First-principles data

Task: estimate the r2SCAN result for monoclinic Ti2O3S [Cm].
Answer: crystal density 3.40 g cm⁻³, E_compound − E_competing phases 27 meV/atom, cohesive energy per atom 6.32 eV per atom and electronic DOS g(EF) 0.00 per eV per atom

Task: estimate the r2SCAN result for trigonal KZn(SO4)Cl [P3].
Answer: maximum zone-center phonon frequency without the nonanalytic correction 1214 cm^-1, wavenumber of the most intense infrared absorption band 1061 cm^-1, fraction of the total IR intensity in the strongest line 55 %, integrated intensity of the strongest infrared band 1956 km/mol per formula unit and summed intensity of all IR-active modes per unit volume 23.69 km/mol per Å³

Q: What does PBEsol give for NbSi [Cmcm]?
A: The crystal density is 6.64 g cm⁻³ and the electronic DOS g(EF) is 0.56 per eV per atom.

Task: estimate the r2SCAN+U result for rutile NiF2 [P42/mnm].
Answer: formation enthalpy -2.31 eV per atom
Experimentally, NiF2 (P42/mnm) has a formation enthalpy of -157.2 kcal/mol (298 K).

Task: estimate the r2SCAN, of the electrons alone, at long wavelengths result for monoclinic ordered AsTe0.75S0.25 [C2/c].
Answer: optical birefringence 0.397 and n 3.256

Task: estimate the HSE06 result for hexagonal Ca3Ir(CN)3 [P6_3/m].
Answer: computed min. direct gap 1.78 eV

Task: estimate the r2SCAN, from the Fermi surface result for rhombohedral Ti4Rh3 intermetallic [R-3].
Answer: mean free-carrier plasma frequency ωpl 2.85 eV

Q: What does r2SCAN give for cubic NaPdTl2 intermetallic [Fm-3m]?
A: The volume is 21.3 A^3/atom.

Task: estimate the r2SCAN+rVV10 result for Ag2GeBr6 [C2/m].
Answer: formation enthalpy -0.47 eV per atom

Q: What does HSE06 give for monoclinic BiZnAsBr2 [Pm]?
A: The computed bandgap energy is 1.31 eV.

Q: What does r2SCAN give for tetragonal CsAgF3 (cesium silver fluoride) [I4/mcm]?
A: The magnetic moment per atom is 0.00 Bohr magnetons per atom.

Q: What does r2SCAN give for orthorhombic Ba2ZrSi2O8 [Immm]?
A: The magnetic moment per atom is 0.00 Bohr magnetons per atom.

Task: estimate the r2SCAN+rVV10 result for tetragonal Mn3GeS4 [I4/mmm].
Answer: volume 17.6 A^3/atom

Task: estimate the r2SCAN result for tetragonal Cu2S.
Answer: formation enthalpy -0.20 eV per atom
Experiment gives Cu2S (chalcocite, P21/c) a formation enthalpy of -79.5 kJ/mol (298.15 K).

Q: What does r2SCAN give for orthorhombic LaRh2Ge7 (lanthanum rhodium germanide) [Cmmm]?
A: The minimum optical vibrational frequency is 28 cm^-1, the maximum zone-center phonon frequency without the nonanalytic correction is 277 cm^-1 and the frequency of La vibrating in phase with its periodic images is 64 cm^-1.

Task: estimate the Pollmann-Büttner model on r2SCAN+rVV10, with the ions' screening result for orthorhombic Ba2ZnSe3 (barium zinc selenide) [Pnma].
Answer: direct excitonic binding energy corrected for screening by lattice polarization 0.0515 eV and phonon-screened direct exciton radius 13.1 Å